Computed values

Task: estimate the r²SCAN+rVV10 result for PdInCl7 (P-1) (no spin).
Answer: energy of formation -0.95 eV per atom

Task: estimate the DFT (r2SCAN) result for PdAgH (P4/mmm, tetragonal).
Answer: energy of formation -0.08 eV per atom

Task: estimate the DFT (r2SCAN) result for Ba₃Gd₂Y₂O₉ (R3, rhombohedral).
Answer: energy of formation -3.42 eV per atom

Q: What does DFT (r2SCAN) give for MgCdSi2Se6 (C222)?
A: The energy of formation is -0.71 eV per atom.

Task: estimate the r²SCAN+rVV10 result for Ba₂TeI₂ (P3̄m1, trigonal).
Answer: energy of formation -2.04 eV per atom

Q: What does r²SCAN+rVV10 give for Cs₂PdPt₂Se₄ (Fmmm, orthorhombic)?
A: The energy of formation is -0.83 eV per atom.

Task: estimate the DFT (r2SCAN) result for Rb₂BaZnF₆ (P2₁, monoclinic).
Answer: energy of formation -3.19 eV per atom

Task: estimate the DFT (PBE) result for CaLuPd₂ (Fm3̄m, cubic).
Answer: energy of formation -0.77 eV per atom

Q: What does r²SCAN+rVV10 give for Pd₃TlH (Pm3̄m, cubic)?
A: The energy of formation is -0.30 eV per atom.

Task: estimate the DFT (r2SCAN) result for LaPt₂Al₂ (I4/mmm, tetragonal).
Answer: energy of formation -1.21 eV per atom

Task: estimate the DFT (r2SCAN) result for TlAsF₆ (R3̄, rhombohedral).
Answer: energy of formation -2.34 eV per atom

Task: estimate the DFT (r2SCAN) result for NaNbF₆ (R3̄, rhombohedral).
Answer: energy of formation -3.36 eV per atom

Task: estimate the r²SCAN+rVV10 result for RbSnCl₃ (R3c, rhombohedral).
Answer: energy of formation -1.67 eV per atom

Q: What does r²SCAN+rVV10 give for VS (Pmmn, orthorhombic)?
A: The energy of formation is -1.23 eV per atom.
In experiments on VS (phase not stated), the formation enthalpy is -188 kJ/mol, or -0.974 eV/atom (298 K).

Task: estimate the DFT (PBE) result for BaIr (Pm-3m).
Answer: energy of formation 0.43 eV per atom

Q: What does DFT (r2SCAN) give for LaTi₃SnSb₃ (P3m1, trigonal)?
A: The energy of formation is -0.62 eV per atom.